Mg7In2 [P-31m, No. 162], (11-20) face, thickness t = 11.0 Å by MS0 (remark: doubtful) → N(E) within ~0.2 eV of EF 0.440 states/eV per atom
CaNiIn4 [Cmcm], (110) surface, 8.5 Å film by HSE06 hybrid DFT → N(E) within ~0.2 eV of EF 0.477 states/eV per atom
Zn2Al7 [P-31m, No. 162], (10-10) face, thickness t = 12.7 Å by DFT (PBEsol) → N(E) within ~0.2 eV of EF 0.453 states/eV per atom
VB [Pnma, No. 62], (001) face, thickness t = 8.5 Å by DFT (PBEsol) → N(E) within ~0.2 eV of EF 0.633 states/eV per atom